Simulation summary

r²SCAN gives an O atom (bonded to 2 In, 1 Ga and 1 Zn; 3.01 Å from the defect) at interstitial H (charge -1; as H on metal; nearest metals In at 1.7 Å, Ga at 2.4 Å, In at 2.6 Å, In at 3.1 Å and In at 3.2 Å) in amorphous form of InGaZnO4 (remark: not checked against measurements; a learned potential made the glass; usually not the lowest form at this charge; without the cell's charged background, about 0.2 eV higher per unit of positive charge; with the core hole its sign may differ) an initial-state O 1s core-level binding energy shift relative to the O average in the defect-free film of 0.56 eV and an O 1s binding energy shift in the initial-state approximation, relative to the same atom without the defect of -0.03 eV.
RPBE//rev-vdW-DF2 gives the surface reaction MoI_ad → Mo_ad + I_ad on Si/Mo(110) (Si precoverage 14.3 atoms nm⁻²) (slab area 1.12 × 10⁻¹⁴ cm² per cell) (remark: this method puts whole depositions too far uphill; the surface itself rearranges; an adsorbed state may be short-lived) a reaction energy with each species adsorbed separately of 0.37 eV.
PBE0-D3(BJ)//ωB97X-D3(BJ) gives Br atom elimination from SeBr3 upon gas-phase electron capture to leave the SeBr2⁻ anion (remark: not checked against measurements) a thermodynamic threshold energy at 0 K of -1.61 eV.
HISS predicts that the O-site N dopant in amorphous InGaZnO (In/Ga/Zn = 1/2/1) (mean value over the sites) (remark: a learned potential made the glass; not checked against measurements, and a related check on crystals missed; a single hole may be bound too weakly) has a correlation energy U including structural relaxation of 0.39 eV.
PBEsol on r2SCAN geometries predicts that interstitial Ir in amorphous Ta2N (seeded in the largest open-volume sites and relaxed, site-averaged) (remark: not checked against measurements; a learned potential made the glass) has an incorporation energy with respect to bulk Ir of -0.72 eV.
r2SCAN on HSE06 geometries predicts that the N_O-C_O associate in alpha-Al2O3 in R-3c, #167 (charge 0, spin 1/2, about C1 symmetry, nucleus: O with 4 Al at 1.83 to 1.97 Å, 2.55 Å from the atom with the most spin) (remark: in a test radical the isotropic part was over 25% off the all-electron value) has an isotropic part of the ¹⁷O hyperfine tensor of -13.9 MHz and an electron–nuclear dipolar coupling constant T for ¹⁷O (A∥ = A_iso + 2T) of -7.00 MHz.
one-shot HSE06 on r2SCAN+rVV10 orbitals and geometries gives a free-standing (011) slab of polar orthorhombic (Pca21) HfO2 with 8 cation layers (polar along c, each face carrying 3 HF per 37 Å² surface cell) (remark: not checked against measurements; includes the effect of the field from its faces' net charge; rough, as the bare film leaves this phase) a ΔE_ads per HF vs. the bare slab (exothermic if negative) of -1.556 eV.
DD-r2SCAN gives a P_O center in bixbyite In2O3 in Ia-3, #206 (total magnetization (μB): 1 for q = +4, 0 for q = +3) (remark: it has rearranged away from the named sites; one charge is never the lowest (negative U); the host also self-traps holes; such values missed their lab check) a vertical PL energy, valence band hole captured by the defect at q = +3 of 0.72 eV and a vertical valence-band-to-defect transition energy, initial charge +4 of 2.78 eV.